formula, space group, system, theory, remark, ω_max(Γ) [cm-1]
Mo3S3Se2Te, Cm, -1.5% (001) biaxial strain, r2SCAN+D3(BJ), without LO-TO splitting, 435
InGeTe2, R-3m, "+3% (0001) biaxial strain, out-of-plane dimension fixed", BEEF-vdW, without LO-TO splitting, 115
ordered In0.25Ga0.25Al0.5N, R-3m, -3% uniaxial strain parallel to [0001], PBEsol, without LO-TO splitting, 734
ZnBeSe2, R-3m, -, SG4, without LO-TO splitting, 370
Hf2NaN3, P-3m1, +1% (0001) biaxial strain, PBEsol, without LO-TO splitting, 623
ordered In0.5Ga0.5Se, I4/mcm, fixed InGaTe2 cell, LDA, without LO-TO splitting, 252
TlMgF3, Pm-3m, -, r2SCAN, without LO-TO splitting, 389
ordered CaAuP0.5Sb0.5, P3m1, P = 1 GPa, PBEsol, without LO-TO splitting, 216
AlAsSiSe, P3m1, +2% uniaxial strain parallel to [11-20], rVV10, without LO-TO splitting, 474
Nb3TiC2P2, P3m1, -, MACE-MPA-0 (machine-learned potential), without LO-TO splitting, 537
VCu3S3Te, R3m, -, LDA+U, without LO-TO splitting, 456
HfLu2MgO6, R-3, -, PBEsol, without LO-TO splitting, 674